Crystal, Case, Method, Remark, Result
hydroxyl-covered anatase TiO2(001) with a terminal OH density of 4.7 × 10¹⁴ cm⁻², "surface Ti atom (bonded to 5 O, and to N of the adsorbate; 1.5 Å below the adsorbate-free surface's top heavy atom) beside intact adsorbed trimethyl(pyrrolidino)silane, surface concentration Γ = 0.78 nm⁻²", r²SCAN ΔSCF on r²SCAN+rVV10 geometries, "its lab check passed, but had no case like this; the real surface's full reconstruction is left out; at best metastable, as a reacted form is lower; less sure for a transition metal in a compound", "Ti 2p3/2 chemical shift referenced to the substrate's own Ti 2p3/2 line -0.19 eV; Ti 2p3/2 XPS shift due to initial-state effects, measured from the substrate's own peak -0.19 eV; Ti 2p3/2 final-state shift vs. the substrate line 0.00 eV"
bare C54-phase TiSi2(001), "surface Ti atom (bonded to 7 Si, and to O of the adsorbate; level with the adsorbate-free surface's top heavy atom) beside intact adsorbed HCHO, surface concentration Γ = 0.64 nm⁻²", r²SCAN ΔSCF on r²SCAN+rVV10 geometries, "its lab check passed, but had no case like this; the thin slab distorts; the surface is metastable, as it has a lower form", "Ti 2p3/2 chemical shift referenced to the substrate's own Ti 2p3/2 line 0.58 eV; Ti 2p3/2 XPS shift due to initial-state effects, measured from the substrate's own peak 0.92 eV; Ti 2p3/2 final-state shift vs. the substrate line -0.34 eV"
"bare, unpassivated (100) TiN", "surface Ti atom (bonded to 5 N, and to Ga of the adsorbate; 0.1 Å below the adsorbate-free surface's top heavy atom) beside intact adsorbed GaCl3, surface concentration Γ = 0.86 nm⁻²", PBEsol ΔSCF on r²SCAN+rVV10 geometries, "its lab check passed, but had no case like this; partly dissociated, with a bond stretched by over 18%; at best metastable, as a reacted form is lower", Ti 2p3/2 chemical shift referenced to the substrate's own Ti 2p3/2 line 0.09 eV
AlN (10-10) face with all top aluminum sites singly occupied by OH and all top nitrogen sites singly occupied by hydrogen, "Ti atom (in C6H18N3Ti; bonded to 3 N, and to O of the surface) of the adsorbed product of the step O-H* + Ti(NMe2)4 → O-Ti(NMe2)3* + HNMe2, surface concentration Γ = 1.08 nm⁻²", PBEsol ΔSCF on r²SCAN+rVV10 geometries, "not checked against measurements; the surface is metastable, as it has a lower form; the product may have lower forms; less sure for a transition metal in a compound", core-level Ti 2p3/2 binding-energy shift (relative to Ti bonded to 4 N in gaseous Ti(NMe2)4) 0.43 eV
bare GaN(10-10), "Ti atom (bonded to 4 N, and to N of the surface) of intact adsorbed Ti(NMe2)4, coverage 1.01 per nm²", PBEsol ΔSCF on r²SCAN+rVV10 geometries, "not checked against measurements; partly dissociated, with a bond stretched by over 18%; less sure, as electrons probably drifted into a level that the hole pulls down; less sure for a transition metal in a compound", core-level Ti 2p3/2 binding-energy shift (relative to Ti bonded to 4 N in gaseous Ti(NMe2)4) 0.94 eV
clean α-Al2O3(0001), "Ti atom (bonded to 4 Br, and to 3 O of the surface) of intact adsorbed TiBr4, surface concentration Γ = 0.73 nm⁻²", HSE06 ΔSCF on r²SCAN+rVV10 geometries, "not checked against measurements; partly dissociated, with a bond stretched by over 18%; less sure, as electrons probably drifted into a level that the hole pulls down; less sure for a transition metal in a compound", titanium 2p3/2 core-electron binding energy shift (ΔCEBE) from Ti bonded to 4 Br in gaseous TiBr4 -0.80 eV